Simulation summary

Formula & Space group & System & Method & Result \\
\hline
Zr5Sb4 & P63/mcm & - & SCAN & density of electronic states g(E) within roughly 0.4 eV on either side of the Fermi level 0.570 states/eV per atom \\
BaIr2Ga3 & Cmcm & Al substituting for Ga (6-fold site), 1 in 12 & r2SCAN & density of electronic states g(E) within roughly 0.4 eV on either side of the Fermi level 0.406 states/eV per atom \\
MoP$_2$ (molybdenum diphosphide) & #36 & arsenic-on-phosphorus substitution (5-fold site), 12.5% As doping & HSE06 & density of electronic states g(E) within roughly 0.4 eV on either side of the Fermi level 0.123 states/eV per atom \\
Sc$_2$FePt & #225 & - & HSE06 & density of electronic states g(E) within roughly 0.4 eV on either side of the Fermi level 0.259 states/eV per atom \\
AuCuSn$_2$ & #148 & cobalt-on-copper substitution (next to 1 Au, 1 Cu and 6 Sn), site fraction 1/6 & r2SCAN & density of electronic states g(E) within roughly 0.4 eV on either side of the Fermi level 0.362 states/eV per atom \\
MnFe2Ga3 & Cmmm & - & r2SCAN & density of electronic states g(E) within roughly 0.4 eV on either side of the Fermi level 0.391 states/eV per atom; maximum spin magnetic moment on a single atom 3.340 μ_B \\
Mg$_3$Y$_3$RhCuZn & #143 & - & r2SCAN & density of electronic states g(E) within roughly 0.4 eV on either side of the Fermi level 0.742 states/eV per atom \\
ordered Hf$_{0.6}$Zr$_{0.4}$S$_{1.6}$Te$_{0.4}$ & #164 & phosphorus-on-sulfur substitution (site 1 of 4), site fraction 1/32 & BEEF-vdW & density of electronic states g(E) within roughly 0.4 eV on either side of the Fermi level 0.197 states/eV per atom \\
LaAuAgGe2 & I-4m2 & Ni substituting for Au, 20% Ni & MS0 & density of electronic states g(E) within roughly 0.4 eV on either side of the Fermi level 0.300 states/eV per atom \\
NbMoN & P4/nmm & neutral Nb vacancy, 24-atom cell & r2SCAN & density of electronic states g(E) within roughly 0.4 eV on either side of the Fermi level 0.364 states/eV per atom \\
Sr$_2$InSn & #11 & hafnium-on-strontium substitution (next to 4 In and 3 Sn), site fraction 1/16 & r2SCAN & density of electronic states g(E) within roughly 0.4 eV on either side of the Fermi level 0.430 states/eV per atom \\
TiMo$_3$S$_7$Se & #6 & neutral sulfur vacancy (site 7 of 7), 24-site supercell & mBEEF & density of electronic states g(E) within roughly 0.4 eV on either side of the Fermi level 0.353 states/eV per atom \\
NbRuPt$_2$ & #123 & iridium-on-ruthenium substitution, site fraction 1/8 & HSE12 & density of electronic states g(E) within roughly 0.4 eV on either side of the Fermi level 0.416 states/eV per atom \\
ordered BaAl$_2$Si$_{1.5}$Ge$_{0.5}$ & #115 & neutral silicon vacancy (5-fold site), 30-site supercell & MS0 & density of electronic states g(E) within roughly 0.4 eV on either side of the Fermi level 0.349 states/eV per atom \\
Ta$_3$NbC & #2 & - & r2SCAN & density of electronic states g(E) within roughly 0.4 eV on either side of the Fermi level 0.639 states/eV per atom \\
TiS & P-6m2 & Zr substituting for Ti, 1 in 18 & r²SCAN+SOC & density of electronic states g(E) within roughly 0.4 eV on either side of the Fermi level 0.271 states/eV per atom \\